First-principles data

r²SCANh run on MgZnO2 (#166) (remark: doubtful: it includes the strain energy of another functional's geometry) finished: E − E(C2/m ordering) = 2.426 meV atom⁻¹